We ran r2SCAN+U on CaBiCrO5 [No. 14] and found that its elastic stiffness C46 is 11.0 GPa. We ran r2SCAN+U on Cs4Co3F10 [No. 2] and found that its shear modulus G is 15.9 GPa, its modulus of elasticity in tension is 41.7 GPa, its Poisson's ratio σ is 0.32, its D_calc is 4.77 g/cm3, its bulk modulus B is 37.8 GPa and its AU is 0.06.